{"formula": "adsorbate-free Ti(0001) surface", "case": "ordered monolayer of the amine C12H27N (R-NH2 → RNH2*, R = dodecyl), packing density 5.39 molecules/nm², 2 per supercell", "xc": "rev-vdW-DF2", "remark": "this kind of calculation missed its lab check; r2SCAN+rVV10's magnetism here may be an artefact; such changes were mostly too negative; without spin, though the layer may be magnetic; its size may be too small, as electrons may leak into the layer", "work function difference (coated minus uncoated) [eV]": -2.92}
{"formula": "amorphous In-Ga mixed oxide with a molar In-to-Ga ratio of 1:2", "case": "Ga atom (bonded to 6 O at 1.91 to 2.17 Å), defect-free, melt-quenched sample 4", "xc": "HSE06 on r²SCAN geometries", "remark": "such values missed their lab check; a learned potential made the glass", "C_Q (e²qQ/h) of ⁷¹Ga [MHz]": -6.3}
{"formula": "monoclinic hafnium(IV) oxide", "case": "defect pair of a C substitutional on O and a Ta substitutional on Hf, charge 0, spin 1/2, on the O site with 4 Hf at a mean 2.20 Å, about C1 symmetry, nucleus: Hf with 6 O at 2.03 to 2.29 Å and 1 C at 2.25 Å, 2.25 Å from the atom with the most spin", "xc": "r²SCAN on HSE06 geometries", "remark": "this charge is never the stable one", "Voronoi spin population of the atom [electrons]": 0.022}
{"formula": "wurtzite gallium mononitride", "sg": "P63mc, no. 186", "case": "defect pair of a Sc substitutional on Ga and a native N interstitial, spin-polarized, total moment 1 μB at charge state +2 and 2 μB at charge state +1", "xc": "r2SCAN meta-GGA", "remark": "one charge would lose its carrier to a band; this method missed its lab check", "(2+/1+) level relative to the valence band maximum [eV]": -0.03, "(2+/1+) level's depth below the conduction band minimum [eV]": 2.40}
{"formula": "4H-carborundum", "case": "defect pair of a N interstitial defect and a N interstitial defect, ground-state configuration in each charge state", "xc": "DD-r²SCAN", "remark": "not checked against measurements", "relaxation volume for q = -2, E_F at the VBM [Å³]": 19.3, "defect relaxation volume in charge state -2 at E_F = E_CBM [Å³]": 18.3, "dΔE_f/dε for (001) in-plane biaxial strain (positive in tension), q = -2, ε_F = 0 at the VBM [meV/%]": -401, "dE_f/dε for uniaxial stress ∥ [100] (ε > 0 in tension, q = -2, E_F = E_VBM, min. over orientations) [meV/%]": -199, "max ∂E_form/∂ε for [100] uniaxial stress, tension positive, maximum taken over orientations, charge state q = -2, ε_F = VBM [meV/%]": -83}
{"formula": "NbCl3I2 + HI → NbCl2I3 + HCl (gas-phase protonolysis)", "xc": "transition-state theory with Eckart tunneling on ωB97M-V//ωB97X-D3(BJ)", "remark": "this method missed its lab check on rates", "log10(k_∞/k_coll) at 100 °C": -9.6, "log10(k_∞/k_coll) at 200 °C": -8.5, "log10(k_∞/k_coll) at 300 °C": -7.8, "log10(k_∞/k_coll) at 400 °C": -7.2}
{"formula": "electron-impact fragmentation of Cr(CO)4(PF3) gas into the positive ion Cr(CO)4⁺ and the negative ion PF3⁻", "xc": "B2GP-PLYP-D3(BJ)//ωB97X-D3(BJ)", "remark": "not checked against measurements; a ground state's spin is unsure", "thermodynamic energy threshold E_thr at 0 K [eV]": 10.01}
{"formula": "w-aluminium nitride", "case": "defect pair of a Hf substitutional on Al and a Mg substitutional on Al, charge +1, spin 1/2, about Cs symmetry, nucleus: Mg with 4 N at 1.99 to 2.18 Å, part of the defect, 2.18 Å from the atom with the most spin", "xc": "DD-PBE0 on HSE06 geometries", "e²qQ/h for ²⁵Mg [MHz]": 18.9, "Voronoi spin population of the atom [electrons]": 0.028}
{"formula": "gas-phase dissociative ionization e⁻ + Se(NH2)(NEt2) → Se(NH2) + NEt2⁺ (rearranged) + 2 e⁻", "xc": "PBE0-D3(BJ)//ωB97X-D3(BJ)", "remark": "not checked against measurements", "thermodynamic energy threshold E_thr at 0 K [eV]": 7.00}
{"formula": "isolated palladium adatom on the clean (0001) face of alpha-phase Al2O3", "xc": "r²SCAN+rVV10", "adatom–O bond length (shortest) at the most stable site [Å]": 2.12, "h_ad at the global-minimum site (zero at the clean surface's outermost atom) [Å]": 1.92, "Bader charge q in the most favorable site [e]": -0.10, "size of the adatom's Hirshfeld spin moment at its lowest-energy binding site [Bohr magnetons]": 0.00}
{"formula": "wurtzite beryllium monoxide", "sg": "P63mc, no. 186", "case": "beryllium–oxygen divacancy, charge 0, atom: Be with 4 O at 1.56 to 1.70 Å, 2.6 Å from the defect", "xc": "r²SCAN ΔSCF", "remark": "such values missed their lab check, which had only other elements; functionals differ on Be's initial-state shifts", "Be 1s BE shift due to initial-state effects, relative to the perfect lattice [eV]": -0.71, "final-state contribution to the Be 1s core-level shift relative to the perfect crystal [eV]": 0.00}
{"formula": "amorphous SiO2 bearing 2.1 trimethylsiloxy groups and 2.1 OH groups per nm²", "case": "etch step (*O)3Si(OH) + HF(g) + NH3(g) → (*O)2SiF(OH) + *OH + NH3(g) (HF breaking the Si-O back bond, with NH3 as the proton's relay), four-coordinate Si site, Si-O = 1.60/1.61/1.62/1.65 Å in the initial state, 1.61 Å bond dissociates, 1.45 nm² periodic cell", "xc": "HSE06-D3(BJ)//r²SCAN+rVV10 with a CCSD(T) cluster correction", "remark": "r2SCAN+rVV10 missed its lab check on barriers; a lower path may exist; a proton is already shared or passed in the adsorbed state; one patch of a glass that a learned potential made; one site of one small amorphous model", "activation energy from the adsorbed state [eV]": 1.56}
{"formula": "interstitial O near the a-HfO2/a-In2O3 interface", "case": "at a depth of 3.0 Å in amorphous HfO2 from interface 2, bonded to 3 Hf + 1 O for q = 0 and to 3 Hf for q = -2", "xc": "TASK", "remark": "one site in one model; a metastable level in HSE06; the same calculation in HSE06 missed its lab check", "trap energy E_T − E_V for the 0/-1 transition, with respect to the a-In2O3 valence band [eV]": 1.32, "trap energy E_T − E_V for the -1/-2 transition, with respect to the a-In2O3 valence band [eV]": 0.91}
{"formula": "Si42C10O64 model of amorphous silicon oxycarbide containing 9 at.% carbon and no hydrogen", "case": "reaction Si-C + H2S → Si-SH + H-C of one molecule with one Si-C bond, Si–C site (1.97 Å, chosen for a low product energy): attacked Si bonded to 3 O, 1 C, leaving C to 4 Si, angles 100°, 110°, 111° relative to the bond", "xc": "PBE0-D3(BJ) on r²SCAN+rVV10 geometries", "remark": "the same calculation in r2SCAN+rVV10 missed its lab check on reaction energies; the glass is a bond-switching model", "ΔE_r with respect to the isolated gas molecule and the empty glass host (exothermic if < 0) [eV]": -2.04}
{"formula": "monoclinic gallium sesquioxide", "case": "defect pair of a S substitutional on O and an O monovacancy, O sites: CN = 3 to Ga, d_avg = 1.91 Å, and CN = 3 to Ga, d_avg = 1.91 Å, M = 0 μB (q = +2), 1 μB (q = +1), metastable at q = +2", "xc": "HISS", "remark": "one charge is never the lowest (negative U); one vibration describes it poorly; the host also self-traps holes; such values missed their lab check", "FWHM at 0 K of the luminescence from hole capture by a centre of charge +1 [eV]": 0.50}
{"formula": "CH3CHOH adsorbed on Mo(110) precovered with 10.7 O per nm²", "case": "1.12 nm² cell", "xc": "rev-vdW-DF2", "remark": "this method missed its lab check on clean surfaces; the layer has a lower arrangement that the search missed", "E_f [CH4(g)/H2O(g)/H2(g) reference] [eV]": 1.11}
{"formula": "ordered Hf0.5Zr0.5O2", "sg": "Pc, no. 7", "case": "S substitutional on O, at an O site coordinated by 2 Hf and 1 Zr (mean distance 2.11 Å), magnetic moment 1 μB in charge state +3 and 0 μB in charge state +2, metastable configuration in charge state +3", "xc": "r2SCAN meta-GGA", "remark": "one charge is never the lowest (negative U); one charge would lose its carrier to a band; the host also self-traps holes; such energies were too low in their lab check", "vertical absorption energy for exciting a valence band electron to the defect at charge +3 [eV]": 0.87}
{"formula": "Si2H6 adsorbed on Si(100)-(2×1) with one NH2 and one H per dimer, all NH2 on the same side of the row", "case": "not dissociated, surface concentration 0.85E14 cm-2", "xc": "r²SCAN+rVV10", "remark": "at best metastable, as a reacted form is lower in r2SCAN+rVV10", "surface deformation energy [eV]": 0.02, "adsorbate strain energy (distortion/interaction analysis) [eV]": 0.01, "ΔE_int of the deformed adsorbate and slab [eV]": -0.34, "change in nonlocal dispersion energy on adsorption [eV]": -0.20}
{"formula": "amorphous In-Ga oxide (In:Ga = 1:5)", "case": "O atom (bonded to 2 In and 2 Ga; 4.00 Å from the defect) at an O vacancy holding one H (charge -1; as H on metal; the missing O was bonded to 4 Ga; nearest metals Ga at 1.4 Å, Ga at 1.8 Å, Ga at 2.3 Å, Ga at 2.5 Å and Ga at 3.3 Å)", "xc": "HSE06 on r²SCAN geometries", "remark": "such values missed their lab check; a learned potential made the glass; it may ionize in a larger cell; metals trap two of the electrons, and in HSE06 such forms are almost never as stable as charge +1", "¹⁷O NMR quadrupolar coupling parameter C_Q [MHz]": -1.60}
{"formula": "amorphous In-Zn oxide (In:Zn = 2:1)", "case": "In atom (neighbours O at 2.06, 2.07, 2.18 and 2.23 Å; H at 1.83 Å; nearest metal Zn at 3.22 Å; 1.83 Å from the defect) at an O vacancy holding one H (charge -1; as H on metal; the missing O was bonded to 3 In; nearest metals In at 1.8 Å, In at 2.0 Å, In at 3.0 Å, In at 3.5 Å and Zn at 3.5 Å)", "xc": "r²SCAN ΔSCF", "remark": "not checked against measurements; a learned potential made the glass; it may ionize in a larger cell; metals trap two of the electrons, and in HSE06 such forms are almost never as stable as charge +1; includes a lasting rearrangement of the glass; without the cell's charged background, about 0.2 eV higher per unit of positive charge", "In 3d binding energy relative to the average for indium in the defect-free film [eV]": -0.11}
{"formula": "O-doped SiGe (F-43m, 6.25% of Ge sites substituted, 1.5×10²¹ cm⁻³)", "case": "ordered alloy, periodic array of neutral dopants, at the undoped r2SCAN lattice, site symmetry mm2, no spin-orbit coupling", "xc": "HSE06 on r²SCAN geometries", "remark": "not checked against measurements; the host is distorted throughout the cell; the valence band edge is ill-defined", "dopant-induced energy shift of the lowest-lying state split from the valence-band edge [eV]": -0.388, "spectral weight (SW) of the lowest of the levels split from the top of the valence band [%]": 40, "shift caused by doping in the second lowest of the levels split from the top of the valence band [eV]": 0.151, "SW of the 2nd-lowest VBM sublevel [%]": 28, "shift of the third-lowest valence-band-edge sublevel upon doping [eV]": 1.231, "spectral weight of the third-lowest level of the split top of the valence band [%]": 14}
{"formula": "H interstitial near the HfO2–Ge(001) interface", "case": "5.3 Å inside the Ge at interface 2, the lower (001) face against HfO2, bonds to 2 Ge in the +1 charge state and to 1 Ge in the -1 charge state", "xc": "HSE06 hybrid DFT", "remark": "one site in one model; its depth differs with its charge; this method missed its lab check", "Fermi energy relative to the Ge VBM at which charge states +1 and -1 are equally stable [eV]": 0.43, "(+1/-1) charge transition level below the CBM of Ge [eV]": 0.24, "trap energy E_T − E_V for the +1/-1 transition, with respect to the a-HfO2 valence band [eV]": 2.28, "E_CBM(a-HfO2) − ε(+1/-1) [eV]": 3.27}
{"formula": "gaseous Cr(CO)4(PF3)", "case": "name: tetracarbonyl(trifluorophosphine)chromium", "xc": "binary-encounter-Bethe (BEB) theory on G0W0 levels//ωB97X-D3(BJ)", "remark": "not checked against measurements", "total electron-impact ionization cross section at 10 eV [Å²]": 0.507, "total electron-impact ionization cross section at 12 eV [Å²]": 1.07, "total electron-impact ionization cross section at 15 eV [Å²]": 1.99, "total electron-impact ionization cross section at 20 eV [Å²]": 5.29, "total electron-impact ionization cross section at 30 eV [Å²]": 12.0, "total electron-impact ionization cross section at 50 eV [Å²]": 18.7}
{"formula": "InHF2 + H2 → InH2F + HF (gas-phase protonolysis)", "xc": "ωB97X-D3(BJ)", "entropy change of the reaction at 298 K and 1 bar [J/(mol K)]": 16.7, "zero-point vibrational energy contribution to the heat of reaction [kJ mol⁻¹]": 8.6}
{"formula": "gas-phase dissociative ionization e⁻ + Y(OMe)3 → Y(OMe)2⁺ + OCH3 + 2 e⁻", "xc": "CCSD(T)//ωB97X-D3(BJ)", "remark": "not checked against measurements", "thermodynamic energy threshold E_thr at 0 K [eV]": 10.31}
{"formula": "aqueous oxidation of a corner Si(OH)-Si linkage in an H-terminated 10-atom Si cluster that represents the (111) surface, by H2O2 in the presence of HCl", "case": "3 extra explicit water molecules, etchant 1 M with components pre-complexed, non-lowest alternative, concerted one-step oxidation", "xc": "ωB97M-V/SMD//B3LYP-D4", "remark": "this method missed its lab check; probably too high, as this functional overestimates saddles with a long O-O bond", "effective activation Gibbs energy at 25 °C (maximum rise above the lowest preceding minimum, reactants included) [kJ mol⁻¹]": 136.5}
{"formula": "Si3Ge (P-4m2) with Tl on 2.08% of the Si sites (7.5×10²⁰ cm⁻³)", "case": "ordered alloy, periodic array of neutral dopants, site beside 2 Si and 2 Ge, at the undoped r2SCAN lattice, site symmetry mm2, no spin-orbit coupling", "xc": "TASK on r²SCAN geometries", "remark": "the same calculation in HSE06 missed its lab check; another form is close in energy, and other methods may prefer it", "theoretical dopant-induced band-gap change ΔE_g between host-derived band edges [eV]": -0.150}
{"formula": "reaction Ir(MeCp)(cod)(g) + 51/10 N2H4(g) → Ir(s) + 51/5 HCN(g) + 7 H2(g) + 19/5 CH4(g)", "case": "cod: 1,5-cyclooctadiene", "xc": "CCSD(T) with measured sublimation enthalpies", "enthalpy of reaction at 298 K [eV]": 4.10}
{"formula": "initially bare cubic TaN(100), then modified (added F: 5.2 per nm²)", "case": "recoil ejection of F from the surface, momentum imparted along the outward normal to the topmost atom, F, held to the surface by 1 F-Ta bond, 0.77 nm² surface cell at 0 K", "xc": "r2SCAN meta-GGA", "remark": "not checked against measurements; r2SCAN probably overstates the slab's magnetism", "unrelaxed removal energy of neutral F (all atoms fixed) [eV]": 6.01}
{"formula": "niobium(III) nitride (NbN)", "sg": "Fm-3m, no. 225", "case": "compression ∥ [100], all other σ_ij = 0", "xc": "GGA-PBEsol", "remark": "in r2SCAN the structure is unstable, or nearly so, even before it's strained", "true stress in compression at 0.8% strain [GPa]": 5.82, "true stress in compression at 2% strain [GPa]": 15.3, "true stress in compression at 4% strain [GPa]": 33.4, "true stress in compression at 6% strain [GPa]": 57.1, "true stress in compression at 8% strain [GPa]": 84.2, "true stress in compression at 10% strain [GPa]": 118.1}
{"formula": "baddeleyite (zirconium(IV) oxide)", "case": "defect pair of a Nb substitutional on Zr and a Si substitutional on Zr, charge 0, spin 1/2, about C1 symmetry, nucleus: O with 1 Nb at 2.01 Å and 2 Zr at 2.09 to 2.13 Å, 2.01 Å from the atom with the most spin", "xc": "r²SCAN on HSE06 geometries", "¹⁷O quadrupole coupling constant [MHz]": 2.24, "Voronoi spin population of the atom [electrons]": 0.034}
{"formula": "the reaction SiH3Cl* → SiH3* + Cl* on Si-terminated tetragonal MoSi2(112) precovered with 8.1 Cl per nm²", "case": "1.24 nm² cell", "xc": "r²SCAN+rVV10//rev-vdW-DF2", "remark": "the same calculation in rev-vdW-DF2 missed its lab check on clean surfaces' barriers; the surface itself rearranges; the layer has a lower arrangement that the search missed; may include a further rebuilding of the surface", "E_a from the adsorbed reactant [eV]": 2.62}